Calculated properties

Q: What does DFT (PBEsol) give for titanium at a Σ5 coincidence-site-lattice symmetric tilt boundary in fcc Cu, (310) plane and [001] tilt axis (with 1.24 solute atoms per square nanometre) (remark: the same calculation in r2SCAN missed its lab check)?
A: The segregation energy from its most stable site in bulk Cu (negative if bound) (most stable site) is -0.80 eV.